compound  symmetry  method  energy of formation [eV per atom]
SrTaPt  P4/nmm  HSE06  -0.45